Calculated properties

crystal; symmetry; system; functional; maximum power factor per unit relaxation time (PF/τ) at 300 K [×10¹⁰ W/(m K² s)]; maximum power factor per unit relaxation time (PF/τ) at 600 K [×10¹⁰ W/(m K² s)]; maximum power factor per unit relaxation time (PF/τ) at 900 K [×10¹⁰ W/(m K² s)]
Ge1 Hg1 Te4 Tl2; I4̄2m; electrons as charge carriers; HSE06 + spin-orbit coupling; 7.7; 25; 45
Cu2 Ge1 S4 Sr1; P3₂21; holes in the valence band; HSE06 + spin-orbit coupling; 5.1; 11; 17